Computed values

* MnInSn2S5 (P21): r2SCAN+rVV10 volume 24.1 Å³ per atom
* Ca3ZnGe3 (C2/m): r2SCAN meta-GGA states at the Fermi level per eV per atom of its element (Ca 3d) 0.23, states at the Fermi level per eV per atom of its element (Zn 3d) 0.005, states at the Fermi level per eV per atom of its element (Ge 4s) 0.023, states at the Fermi level per eV per atom of its element (Ge 4p) 0.14
* Rb2TeI4Br2 (C2/m): r2SCAN meta-GGA r2SCAN gap without the coupling 1.72 eV
* Y2Pa2Se7 (Imm2): r2SCAN meta-GGA distance to the next valence band of its spin 0.00 eV
* trigonal O$_8$OsTc$_2$ (P-3m1): r2SCAN+rVV10 shifted to the HSE06 gap theoretical onset above band gap 0.01 eV, onset of direct absorption at 10 per μm 0.80 eV, direct absorption at 589 nm 56 per μm, efficiency of an ideal solar cell 0.5 μm thick by direct absorption 17.7 %
* triclinic CuCdCl$_4$·4H$_2$O (P-1): r2SCAN+U+rVV10 mean Bader charge (Cu) 1.18 e, mean Bader charge (Cd) 1.23 e, mean Bader charge (O) -1.23 e, mean Bader charge (H) 0.64 e, mean Bader charge (Cl) -0.64 e
* orthorhombic AgCrGeSe$_3$ (Cmcm): r2SCAN meta-GGA bulk modulus 48 GPa
* rhombohedral Mn$_3$RhS$_6$ (R-3): r2SCAN meta-GGA mean Bader basin volume (Mn) 9.7 Å³, mean Bader basin volume (Rh) 14.0 Å³, mean Bader basin volume (S) 21.9 Å³
* monoclinic Cs$_3$HoSc$_2$Te$_6$ (C2/m): r2SCAN+rVV10 electron mass (along a) 0.50 m_e, electron mass (along b) 0.50 m_e, electron mass (normal to the ab plane) 0.76 m_e
* tetragonal F$_8$SrY$_2$ (P4/mmm): r2SCAN meta-GGA shear modulus 40.2 GPa, Young's modulus 102 GPa, Poisson ratio 0.27, density 4.09 g/cm³, hydrostatic bulk modulus 70.4 GPa, universal anisotropy index 0.37
* trigonal Mo$_2$Se$_4$Te$_2$W (P3m1): r2SCAN+rVV10 mean electron mass 0.74 electron masses
* trigonal K$_2$O$_3$Te (P-3): r2SCAN shifted to the HSE06 gap refractive index at long wavelengths 1.72, electronic permittivity 2.95, refractive index at 589 nm 1.75, birefringence at long wavelengths 0.098, birefringence at 589 nm 0.110, Abbe number 30